DFT results

r2SCAN+rVV10 predicts that AlYSe3 in Cmc21 (T = 600 K) has a frequency below which heat is carried (50%) of 34 cm-1 and a frequency below which heat is carried (90%) of 114 cm-1.

r2SCAN + SOC gives electrons in the conduction band of AgPSe in Pnma (remark: The undoped crystal's own electrons and holes change the coefficient by 10 μV/K or more up to 10²⁰ per cm³ at 300 K, up to 10²¹ at 600 K and up to 10²¹ at 900 K, and the second set's often at heavier doping and lower temperature too. Those values hang on the overlap, and on giving electrons and holes the same relaxation time. r2SCAN can close a real gap. HSE06 gives these bands a gap of 0.02 eV) a Seebeck coefficient at 300 K (doping 1e+18 per cm³) of -33 μV/K, a Seebeck coefficient at 300 K (doping 1e+19 per cm³) of -34 μV/K, a Seebeck coefficient at 300 K (doping 1e+20 per cm³) of -40 μV/K and a Seebeck coefficient at 300 K (doping 1e+21 per cm³) of -32 μV/K.

HSE06 + SOC gives electrons in the conduction band of PdCaTe in P63/mmc a Seebeck coefficient at 300 K (doping 1e+18 per cm³) of -194 μV/K, a Seebeck coefficient at 300 K (doping 1e+19 per cm³) of -71 μV/K, a Seebeck coefficient at 300 K (doping 1e+20 per cm³) of -62 μV/K and a Seebeck coefficient at 300 K (doping 1e+21 per cm³) of -83 μV/K.

r2SCAN gives InScO3 in R-3 a percent change of axes for 1 percent of volume (a) of 0.27 and a percent change of axes for 1 percent of volume (c) of 0.47.

r2SCAN+rVV10 and PBEsol+U gives MgMn3Te4 in P-4m2 (remark: signs depend on the cell's orientation) a piezoelectric stress coefficient (e15) of -0.08 C/m² and a piezoelectric stress coefficient (e31) of -0.04 C/m².

r2SCAN gives Ag2GeO3 in Cmc21 a mean phonon frequency (Ag) of 84 cm-1, a mean phonon frequency (Ge) of 282 cm-1 and a mean phonon frequency (O) of 429 cm-1.

r2SCAN gives TaLaN3 in Cm (remark: signs depend on the cell's orientation) a Pockels coefficient (r11) of 8.88 pm/V, a Pockels coefficient (r21) of 7.30 pm/V, a Pockels coefficient (r31) of 6.45 pm/V, a Pockels coefficient (r62) of 4.98 pm/V, a Pockels coefficient (r53) of 2.44 pm/V and a Pockels coefficient (r51) of 1.36 pm/V.

r2SCAN+U predicts that SmMnSe2O6Cl in P-1 has a mean phonon frequency (Sm) of 129 cm-1, a mean phonon frequency (Mn) of 166 cm-1, a mean phonon frequency (Se) of 257 cm-1, a mean phonon frequency (Cl) of 155 cm-1 and a mean phonon frequency (O) of 430 cm-1.

r2SCAN+rVV10 gives ScY2K3S6 in C2/m a mean on site force constant (K) of 43 N/m, a mean on site force constant (Y) of 143 N/m, a mean on site force constant (Sc) of 118 N/m and a mean on site force constant (S) of 101 N/m.

r2SCAN and r2SCAN+rVV10 predicts that SeS in C2 has a highest polar longitudinal frequency of 421 cm-1.

r2SCAN + SOC gives electrons in the conduction band of Ir2Ba3H12 in P-3m1 a Seebeck coefficient at 600 K (doping 1e+18 per cm³) of -724 μV/K, a Seebeck coefficient at 600 K (doping 1e+19 per cm³) of -526 μV/K, a Seebeck coefficient at 600 K (doping 1e+20 per cm³) of -329 μV/K and a Seebeck coefficient at 600 K (doping 1e+21 per cm³) of -134 μV/K.

r2SCAN predicts that ordered Cd0.75Zn0.25O in P-43m has a mean on site force constant (Cd) of 147 N/m, a mean on site force constant (Zn) of 156 N/m and a mean on site force constant (O) of 164 N/m.

HSE06 + SOC predicts that hole carriers in hilgardite-1A (Ca2B5O9Cl·H2O) in P1 has a Seebeck coefficient at 300 K (doping 1e+18 per cm³) of 735 μV/K, a Seebeck coefficient at 300 K (doping 1e+19 per cm³) of 536 μV/K, a Seebeck coefficient at 300 K (doping 1e+20 per cm³) of 338 μV/K and a Seebeck coefficient at 300 K (doping 1e+21 per cm³) of 140 μV/K.

r2SCAN + SOC gives electrons in the conduction band of GaCdSbTe in R3m (remark: The undoped crystal's own electrons and holes change the coefficient by 10 μV/K or more up to 10¹⁸ per cm³ at 600 K and up to 10¹⁸ at 900 K, and the second set's often at heavier doping and lower temperature too. Those values hang on the gap, and on giving electrons and holes the same relaxation time. r2SCAN usually makes a gap too narrow. HSE06 gives these bands a gap of 0.41 eV) a Seebeck coefficient at 600 K (doping 1e+18 per cm³) of -140 μV/K and a Seebeck coefficient at 600 K (doping 1e+19 per cm³) of -96 μV/K.

r2SCAN predicts that Ba(BF4)2 (barium tetrafluoroborate) in R-3m (remark: without LO-TO splitting) has a highest zone-center phonon frequency of 1122 cm-1.

r2SCAN gives Pt2AgSe3 in P-3m1 (T = 300 K) a frequency below which heat is carried (50%) of 35 cm-1 and a frequency below which heat is carried (90%) of 132 cm-1.

r2SCAN+rVV10 and r2SCAN gives SiTe in Cm a strongest Raman line of 80 cm-1, a strongest Raman line percent of area of 90, a strongest Raman line efficiency of 360000 ×10⁻⁹ per cm per sr, a total Raman efficiency of 400000 ×10⁻⁹ per cm per sr and a mean electronic permittivity of 10.32.

HSE06 predicts that C-type ferric metaphosphate has an electronic permittivity of 2.82, a refractive index of 1.68, a birefringence of 0.019, a reflectance below the gap of 0.064 and an electronic polarisability of 14.4 Å³ per formula unit.

r2SCAN predicts that BaBiO2Cl in Cmcm has a rms displacement along one axis at 298 K (Ba) of 0.100 Å, a rms displacement along one axis at 298 K (Bi) of 0.094 Å, a rms displacement along one axis at 298 K (O) of 0.107 Å and a rms displacement along one axis at 298 K (Cl) of 0.144 Å.

r2SCAN gives Ru2GaSr6O12 in C2/m a rms displacement at 298 K (Sr, a) of 0.086 Å, a rms displacement at 298 K (Sr, b) of 0.086 Å, a rms displacement at 298 K (Sr, c) of 0.070 Å, a rms displacement at 298 K (Ga, a) of 0.060 Å, a rms displacement at 298 K (Ga, b) of 0.059 Å and a rms displacement at 298 K (Ga, c) of 0.064 Å.

r2SCAN predicts that AlTaO4 (aluminium tantalate) in Cmmm (remark: has imaginary modes) has a most imaginary phonon frequency of -17 cm-1 and a highest phonon frequency of 868 cm-1.

r2SCAN predicts that BaSrTi2O6 in P4/mmm has a bulk modulus of 185 GPa.

r2SCAN+U and HSE06 predicts that BaNiP2O7 (barium nickel diphosphate) in P-1 has an electronic permittivity of 2.83, an ionic permittivity of 4.97, a refractive index of 1.68, a birefringence of 0.056, a reflectance below the gap of 0.065 and an electronic polarisability of 12.9 Å³ per formula unit.

r2SCAN+U predicts that Zn3MnFe8O16 in P-4m2 (at 600 K) has a lattice thermal conductivity of 8.2 W/(m K), an isotopically pure lattice thermal conductivity of 8.3 W/(m K), a lattice thermal conductivity in 100 nm grains of 4.9 W/(m K), a lattice thermal diffusivity of 2.3 mm²/s, an isochoric heat capacity of 3.57 MJ/(m³ K) and a heat capacity weighted anharmonic linewidth percent of frequency of 4.4.